tetragonal rutile tin dioxide (100) surface, 9.5 Å film
functional: MACE-MPA-0 (machine-learned potential)
E_surf: 1.15 J m⁻²